Simulation summary

We ran DFT (r2SCAN) on ZrTiPd2Si4 (space group Pm) (under biaxial strain of +2% in the (100) plane) and found that its longest center-to-vertex distance in the Ti coordination polyhedron is 2.757 Å and its perpendicular strain ε_⊥ along the (100) normal is -2.168 %.